According to DFT (LDA), a (111)-oriented surface of Ga1 Rh3 in Pm-3m, No. 221 (10.9 Å film) has a mean density of states in a window of roughly ±0.2 eV centred on E$_F$ of 1.330 states/eV per atom. According to DFT (PBEsol), a (010)-oriented surface of Ir1 Sc1 Ti1 in Pnma, No. 62 (8.6 Å film) has a mean density of states in a window of roughly ±0.2 eV centred on E$_F$ of 1.233 states/eV per atom. According to DFT (PBEsol), Ga1 Mg1 Pt2 in P6$_3$/mmc, No. 194 has a mean density of states in a window of roughly ±0.2 eV centred on E$_F$ of 0.346 states/eV per atom, a VRH shear modulus G of 46.57 GPa, a Hill Young's modulus E$_H$ of 126.4 GPa, an elastic constant C$_{11}$ of 220.5 GPa, an elastic constant C$_{12}$ of 115.8 GPa and an elastic constant C$_{13}$ of 114.8 GPa. According to r2SCAN+SOC, Mg1 Pt2 Sr1 Ti1 in I-4m2, No. 119 has a mean density of states in a window of roughly ±0.2 eV centred on E$_F$ of 0.740 states/eV per atom.